Within PBE, Ta2OsIrSi2 [Pmn21] is found to have a net spin moment of 0.00 Bohr magnetons per atom.
Tl2CdGeSe4 [I-42m] was studied in r2SCAN+rVV10, where its heat of formation equals -0.53 eV atom⁻¹.